First-principles data

crystal & symmetry & functional & average DOS within approximately ±0.2 eV of the Fermi level [states/eV per atom] \\
\hline
SbGe$_{2}$BiSe$_{5}$ & No. 156 & r2SCAN meta-GGA & 0.095 \\
VMoZn6 & P4/mmm & DFT (PBEsol) & 0.306 \\